Calculated properties

Hf on Al's site next to Hf on Al's site in rhombohedral LaAlO3 in R-3c was studied in HSE (remark: the host may rearrange around Hf_Al–Hf_Al(0)), where its pair binding energy (positive if bound) for neutral pair from neutral constituents equals 0.89 eV.

Ge on Zr's site next to Si on Zr's site in monoclinic ZrO2 in P21/c was studied in r²SCAN (remark: some electrons of Ge_Zr–Si_Zr(-4) may be the host's own; some electrons of Si_Zr(-2) may be the host's own; a level of Ge_Zr–Si_Zr may be missing), where its pair binding energy (positive if bound) for Ge$_{\mathrm{Zr}}$ (q = -2) + Si$_{\mathrm{Zr}}$ (q = -2) -> (Ge$_{\mathrm{Zr}}$–Si$_{\mathrm{Zr}}$) (q = -4) equals -0.29 eV.